LiHg2TlO4 in I-42m was studied in SevenNet-0+D3(BJ) (machine-learned potential) (remark: doubtful: the cell is unstable against strain in DFT), where its bulk modulus B0 equals 72 GPa.
C24H20ClNO2Se2 in P-1 was studied in rVV10, where its bulk modulus B0 equals 9 GPa.
Within PET-OMAD-S (machine-learned potential), Sc8B2N2Se3S in C2/m is found to have a bulk modulus B0 of 113 GPa.
Within SOGGA, KBaSb in F-43m is found to have a bulk modulus B0 of 21 GPa.